Simulation summary

Calculations on an Ir_{Si} center in beta-trisilicon tetranitride (net spin 0 μB at charge -3 and 1 μB at charge -4) with HSE (remark: an unsure charge correction; such barriers missed their lab check, and real ones can be far lower) yield a classical activation energy for electron capture at charge -3, from the CC diagram of 0.01 eV, a Marcus activation energy for electron capture by the defect in charge state -3 of 0.00 eV and a Marcus-theory energy barrier to hole capture, initial charge -4 of 2.46 eV.

With r²SCAN, we obtain for a Pt_{Ga} center in monoclinic indium gallium zinc oxide (InGaZnO4) [No. 10] (with its cations ordered, net spin 1 μB at charge 0 and 0 μB at charge -1) (remark: such barriers missed their lab check, and real ones can be far lower) a classical activation energy for electron capture at charge 0, from the CC diagram of 0.18 eV, a Marcus activation energy for electron capture by the defect in charge state 0 of 0.17 eV and a Marcus-theory energy barrier to hole capture, initial charge -1 of 0.09 eV.

Calculations on an Ag_{i} center in α-quartz silicon(IV) oxide [No. 154] (net spin 1 μB at charge +2 and 0 μB at charge +1) with HSE (remark: such barriers missed their lab check, and real ones can be far lower) yield an E_b,p (classical, CC diagram, q = +1 before capture) of 0.20 eV and a Marcus-theory energy barrier to hole capture, initial charge +1 of 0.19 eV.

Calculations on N on Ge's site next to a vacancy of Ge in diamond-cubic Ge [Fd-3m] (net spin 1 μB at charge -2 and 0 μB at charge -3) with HISS (remark: the carrier changes its orbital on the way; such barriers missed their lab check, and real ones can be far lower) yield a classical activation energy for electron capture at charge -2, from the CC diagram of 0.01 eV, a Marcus activation energy for electron capture by the defect in charge state -2 of 0.02 eV and a Marcus-theory energy barrier to hole capture, initial charge -3 of 0.97 eV.

Calculations on an O_{i} center in α-aluminum(III) oxide (net spin 1 μB at charge +1 and 0 μB at charge 0) with DD-r2SCAN (remark: the carrier changes its orbital on the way; from an extrapolated curve; such barriers missed their lab check, and real ones can be far lower) yield an E_b,p (classical, CC diagram, q = 0 before capture) of 0.03 eV.

With HSE, we obtain for interstitial Ir in wurtzite GaN [P63mc] (net spin 0 μB at charge +1 and 1 μB at charge 0) (remark: a lower electronic state was found; from an extrapolated curve; such barriers missed their lab check, and real ones can be far lower) an E_b,p (classical, CC diagram, q = 0 before capture) of 0.75 eV.

With HISS, we obtain for the V_{Si}-O_{C} complex in 4H-carborundum (on the hexagonal site of C and the quasi-cubic site of Si, net spin 1 μB at charge -1 and 0 μB at charge -2) (remark: such barriers missed their lab check, and real ones can be far lower) a classical activation energy for electron capture at charge -1, from the CC diagram of 0.14 eV and a Marcus activation energy for electron capture by the defect in charge state -1 of 0.14 eV.

Calculations on interstitial Nb in diamond cubic Si [Fd-3m] (net spin 2 μB at charge +1 and 1 μB at charge 0) with r²SCAN (remark: from an extrapolated curve; such barriers missed their lab check, and real ones can be far lower) yield a classical activation energy for electron capture at charge +1, from the CC diagram of 0.62 eV and an E_b,p (classical, CC diagram, q = 0 before capture) of 0.28 eV.